Simulation summary

C10H10FeN12O2 [P2_1/c, no. 14] by HSE06 → calculated E_g 2.63 eV
ScMgPt6 [P4/mmm, no. 123] by r²SCAN (remark: metallic, and in good metals electrons carry most of the heat) → K/G 2.28, longitudinal sound velocity 4.48 km s⁻¹, S-wave velocity V_S 2.36 km s⁻¹, mean sound velocity v_m 2.64 km s⁻¹, θ_D 315 K, κ_min 0.83 W/mK
LaMn10Si2 [C2, no. 5] by r²SCAN → average atomic basin volume of lanthanum from Bader analysis 20.5 Å3, average atomic basin volume of manganese from Bader analysis 13.9 Å3, average atomic basin volume of silicon from Bader analysis 18.6 Å3
HfPd5Au6 [Immm] by r²SCAN → density of electronic states at ε_F 0.38 per eV per atom
Pb2SBr2 [Cmcm, no. 63] by r2SCAN+rVV10 → E_f -0.88 eV atom⁻¹
RbVF3 [Pm-3m] by r2SCAN+U → average atomic basin volume of rubidium from Bader analysis 22.4 Å3, average atomic basin volume of vanadium from Bader analysis 10.1 Å3, average atomic basin volume of fluorine from Bader analysis 13.6 Å3
NaMg2AlF8 [Cmmm, no. 65] by r²SCAN → average atomic basin volume of sodium from Bader analysis 7.3 Å3, average atomic basin volume of magnesium from Bader analysis 4.6 Å3, average atomic basin volume of aluminum from Bader analysis 3.1 Å3, average atomic basin volume of fluorine from Bader analysis 14.1 Å3
K12O3SI4 [Im-3m, no. 229] by r2SCAN+rVV10 → I-site field-gradient asymmetry parameter 0.00, absolute value of the nuclear quadrupole coupling constant of iodine 89.9 MHz, highest NQR transition frequency for I 27.0 MHz